DFT results

Ti₄AsPN₂ (P-6m2, no. 187) | r²SCAN | interband imaginary permittivity ε″ at 0.5 eV 62 | interband imaginary permittivity ε″ at 0.75 eV 51 | interband imaginary permittivity ε″ at 1 eV 38 | interband imaginary permittivity ε″ at 1.25 eV 31 | interband imaginary permittivity ε″ at 1.5 eV 29 | interband imaginary permittivity ε″ at 2 eV 23